First-principles data

When Be on Si's site next to interstitial O in 4H-SiC (P63mc) (4H polytype, charge -1, spin 1/2, on the quasi-cubic site of Si, about Cs symmetry, nucleus: Si with 4 C at 1.81 to 1.88 Å, 1.81 Å from the atom with the most spin, mean of 2 alike) is calculated with HSE06, the net spin on the atom (in its Voronoi cell) is 0.008 electrons, the net s spin on the atom (in its PAW sphere) is -0.004 electrons, the net p spin on the atom (in its PAW sphere) is -0.011 electrons and the net d spin on the atom (in its PAW sphere) is 0.013 electrons.
When Y_Hf–Ta_Hf in m-HfO2 (charge -1, spin 1/2, about C1 symmetry, nucleus: O with 3 Hf at 2.11 to 2.28 Å and 1 Ta at 2.21 Å, 2.21 Å from the atom with the most spin) is calculated with r2SCAN on HSE06 geometries, the net spin on the atom (in its Voronoi cell) is 0.040 electrons.
When S_Si–Ge_Si in Si (charge +1, spin 1/2, about C3v symmetry, nucleus: Ge with 3 Si at 2.36 Å, part of the defect and with the most spin) is calculated with r2SCAN on HSE06 geometries, the net spin on the atom (in its Voronoi cell) is 0.338 electrons.
When Ta_Hf–Sc_Hf in ordered Hf0.5Zr0.5O2 (Pc, monoclinic) (polar orthorhombic phase, Hf and Zr in alternate (001) planes, charge -1, spin 1/2, about C1 symmetry, nucleus: Hf with 7 O at 2.04 to 2.27 Å, 3.79 Å from the atom with the most spin) is calculated with PBEsol on HSE06 geometries, the net spin on the atom (in its Voronoi cell) is 0.008 electrons.